DFT results

Calculations on substitutional zinc paired with a hydrogen interstitial defect in silicon (in its lowest form at each charge) with HSE06 hybrid DFT yield a ΔV_rel (q = -1, E_F = E_V) of 9.9 Å³, a defect relaxation volume in charge state -1 at E_F = E_CBM of 12.7 Å³, a minimum dE_f/dε over defect orientations for biaxial tensile strain in the (001) plane, q = -1, E_F at the VBM of -82 meV/%, a (dE_f/dε_∥)_max over orientations, (001) biaxial strain, tension positive, q = -1, E_F = E_VBM of -64 meV/%, a strain sensitivity of the defect formation energy under [110] uniaxial tensile stress, signed minimum over orientations (q = -1, Fermi level at VBM) of -45 meV/% and a maximum strain derivative of the defect formation energy over orientations, uniaxial tension along [110], charge state -1, Fermi level at the VBM of -23 meV/%.
With r²SCAN on HSE06 geometries, we obtain for O on P's site next to a vacancy of In in zinc-blende InP in F-43m (charge -1, spin 1/2, about Cs symmetry, nucleus: P with 3 In at 2.55 Å, with the most spin) a Voronoi spin population of the atom of 0.708 electrons.